{"formula": "Ga₂ZnBa₈", "sg": "P1̄", "case": "neutral H interstitial, supercell of 33 atoms", "xc": "GGA-PBEsol", "density of states within about 0.4 eV of the Fermi level [states/eV per atom]": 0.972}